Calculated properties

an O vacancy with 2 N in place of 2 O beside it near the interface of orthorhombic HfO2(100) on amorphous SiO2, 0.7 Å into the orthorhombic HfO2 from interface 1 by TASK (remark: one site in one model; a metastable level in HSE06; involves a charge at which two N have bonded as N2 or its anion; includes a wider rearrangement of the stack; its depth differs with its charge; the same calculation in HSE06 missed its lab check) => transition level above valence band of orthorhombic HfO2 (+6/+5) 1.84 eV